Computed values

Li2BaSnTe4 (I-42m) by r2SCAN+rVV10 => average Bader volume of Li 4.5 Å^3, average Bader volume of Ba 29.2 Å^3, average Bader volume of Sn 23.6 Å^3, average Bader volume of Te 50.9 Å^3
La2MnSnSe5 (Cmc21) by r2SCAN+rVV10 => average Bader volume of La 21.8 Å^3, average Bader volume of Mn 13.8 Å^3, average Bader volume of Sn 23.8 Å^3, average Bader volume of Se 30.5 Å^3
Rb2HgZn2Se4 (C2/m) by r2SCAN+rVV10 => average Bader volume of Rb 27.9 Å^3, average Bader volume of Hg 23.3 Å^3, average Bader volume of Zn 14.3 Å^3, average Bader volume of Se 34.3 Å^3
Al2CrO5 (Cmcm) by r2SCAN+U => average Bader volume of Al 3.2 Å^3, average Bader volume of Cr 7.1 Å^3, average Bader volume of O 13.1 Å^3